Computed values

Task: estimate the PBEsol result for Al1 Mo1 Ti2 [P4/mmm].
Answer: density of states within about 0.2 eV of the Fermi level 0.660 states/eV per atom, mean Fermi velocity 3.559 10⁵ m/s, shear modulus (Hill average) 61.93 GPa, Young's modulus (Hill average) 162.8 GPa, elastic constant C11 241.1 GPa and elastic constant C12 113.1 GPa

Q: What does SevenNet-l3i5 (machine-learned potential) give for Nb5Mo3 [P4/mmm] (+1% biaxial strain in the (100) plane)?
A: The lowest optical phonon at the zone centre (negative if imaginary) is 46.39 cm⁻¹.

Task: estimate the SevenNet-0 (machine-learned potential) result for BaLaScHfO6 [R3].
Answer: bulk modulus 115 GPa

Q: What does OFR2 give for CaCu2Si2N [Fmmm]?
A: The density of states within about 0.4 eV of the Fermi level is 0.273 states/eV per atom.

Q: What does SevenNet-0 (machine-learned potential) give for LaZrPd2Ge2 [P-3m1]?
A: The bulk modulus is 99 GPa.

Q: What does PBEsol give for antiperovskite Li3OBr?
A: The hole mass (harmonic mean over directions) is 1.028 m_e, the shear modulus (Hill average) is 39.31 GPa, the Young's modulus (Hill average) is 94.63 GPa, the elastic constant C11 is 92.83 GPa and the elastic constant C12 is 33.39 GPa.

Q: What does r²SCAN+SOC give for Cu3 In2 Sc2 [R-3m]?
A: The formation energy is -0.21 eV/atom.

Task: estimate the PET-MAD-S 1.6 (machine-learned potential) result for O3 S3 W2 [C2/m].
Answer: elastic Debye temperature 322.5 K